Li2BeCl4 (Pnma); r2SCAN shifted to the HSE06 gap; refractive index at long wavelengths: 1.69; electronic permittivity: 2.86; refractive index at 589 nm: 1.71; birefringence at long wavelengths: 0.009; birefringence at 589 nm: 0.009; Abbe number: 54
Bi2PaMoO8 (Cmmm); r2SCAN; theoretical band gap: 0.8 eV
BaZn2 (Imma); r2SCAN; elastic constant (C11): 49.4 GPa; elastic constant (C12): 16.7 GPa; elastic constant (C13): 22.1 GPa; elastic constant (C22): 65.8 GPa; elastic constant (C23): 26.1 GPa; elastic constant (C33): 41.5 GPa
Na2Mg2(C2O4)3·2H2O (P2_1/c); r2SCAN+rVV10; electrons per atom (filled shells, H 1s): 0.4; band centre from the valence band top (filled shells, H 1s): -7.00 eV; electrons per atom (filled shells, C 2p): 1.9; band centre from the valence band top (filled shells, C 2p): -6.10 eV; electrons per atom (filled shells, O 2p): 4.8; band centre from the valence band top (filled shells, O 2p): -3.16 eV
Ag15In4Ga (P4/mmm); r2SCAN; plasma frequency: 7.64 eV; rms Fermi velocity: 11.8 ×10⁵ m/s; resistivity times mean free path: 10.5 ×10⁻¹⁶ Ω m²; lowest plasma frequency: 7.22 eV; highest plasma frequency: 7.85 eV; resistivity times mean free path along best axis: 9.96 ×10⁻¹⁶ Ω m²
C17H9ClO3 (P-1); r2SCAN+rVV10; mean Bader basin volume (C): 10.0 Å³; mean Bader basin volume (H): 6.5 Å³; mean Bader basin volume (O): 16.7 Å³; mean Bader basin volume (Cl): 30.6 Å³
Li5Co2MnO8 (P1); r2SCAN+U; nearest neighbours (Co–O): 1.85 Å; nearest neighbours (Mn–O): 1.85 Å; nearest neighbours (Li–O): 1.99 Å
LiSr2Nb3O10 (C2); HSE06; theoretical band gap: 3.0 eV
RbAc(SO4)2 (P-1); r2SCAN; distance to the next valence band: 0.03 eV
CaPtSi2 (Cmcm); r2SCAN; mean Bader charge (Ca): 1.41 e; mean Bader charge (Pt): -2.07 e; mean Bader charge (Si): 0.33 e
Cs2NaLuAt6 (Fm-3m); r2SCAN shifted to the HSE06 gap with spin–orbit coupling; refractive index at long wavelengths: 2.10; electronic permittivity: 4.43; refractive index at 589 nm: 2.26; Abbe number: 7.6; onset of direct absorption at 1 per μm: 2.87 eV; theoretical onset above band gap: 0.04 eV
KCaHF2 (P4/mmm); r2SCAN; electron density of states mass: 1.5 m_e; effective density of conduction states at 300 K: 4.4e+19 per cm³; distance to the next conduction band: 1.75 eV; hole mass: 1.4 m_e; hole density of states mass: 3.5 m_e; effective density of valence states at 300 K: 1.7e+20 per cm³
Y6Bi2Sb3Te (C2/m); r2SCAN+rVV10; width of hyperbolic range: 0.00 eV; mean interband ε2 from 800 to 2500 nm: 4.2
TiPt2Au (P4/mmm); r2SCAN; permittivity at 633 nm (ε1): 14; permittivity at 633 nm (ε2): 28
La2AuGe3 (Imm2); r2SCAN; formation energy: -0.9 eV per atom
HfFe4Ni15 (P4/mmm); r2SCAN; site moments (Hf): -0.05 μB